{"formula": "TlScSe2", "sg": "P-3m1", "xc": "r2SCAN+rVV10", "average volume per atom [Å³ per atom]": 26.0}
{"formula": "Mn₂Ir₄P", "sg": "I4/mmm", "xc": "r2SCAN", "largest atom-resolved magnetic moment [μB]": 3.44, "magnetisation μ0M [T]": 0.00, "absolute spin polarisation at the Fermi level [%]": 0.0, "energy gain of the FM state over the most stable alternative spin configuration [meV per magnetic atom]": -211}
{"formula": "Cs₂K₈U₅O₂₀", "sg": "I4/m", "xc": "HSE06", "calculated E_gap [eV]": 3.84}
{"formula": "Na₂Sr₃", "sg": "P6₃/mmc", "xc": "r2SCAN", "average volume per atom [Å³ per atom]": 50.9}
{"formula": "RbBrF", "sg": "I4/mmm", "xc": "r2SCAN+rVV10", "mean refractive index change per unit pressure [10⁻³ per GPa]": 18.11, "highest photoelastic stress coefficient [per TPa]": 41.64, "maximum acousto-optic figure of merit M2 for longitudinal waves [10⁻¹⁵ s³/kg]": 14.2, "Brillouin figure (n⁷p²/ρv)_max [10⁻⁹ m² s/kg]": 427.5}
{"formula": "Sr3RhPt2", "sg": "P63/mcm", "xc": "PBEsol", "net magnetic moment μ [μ_B/atom]": 0.00}
{"formula": "Tm₂Cd₄Zn₃", "sg": "C2/m", "xc": "a learned potential, at 300 K with vibrations, on a structure that the potential relaxed and DFT didn't", "finite-temperature volume V at 300 K (MLIP, vibrations included) [Å³ per atom]": 20.08}
{"formula": "LuAlTe", "sg": "P4/nmm", "xc": "PBEsol", "average volume per atom [Å³ per atom]": 23.6}
{"formula": "La₃O₄Br", "sg": "P4/mmm", "xc": "HSE06", "calculated Eg (direct) [eV]": 4.19}
{"formula": "CaCdSi2O6", "sg": "C2/c", "xc": "r2SCAN", "calculated E_gap [eV]": 4.28}
{"formula": "RaSrThSnO₆", "sg": "R3", "xc": "r2SCAN+rVV10", "net magnetic moment μ [μ_B/atom]": 0.00}
{"formula": "CoCuAl2", "sg": "Fm-3m", "xc": "r2SCAN", "largest atom-resolved magnetic moment [μB]": 0.93, "magnetisation μ0M [T]": 0.00, "absolute spin polarisation at the Fermi level [%]": 0.0, "energy gain of the FM state over the most stable alternative spin configuration [meV per magnetic atom]": -42}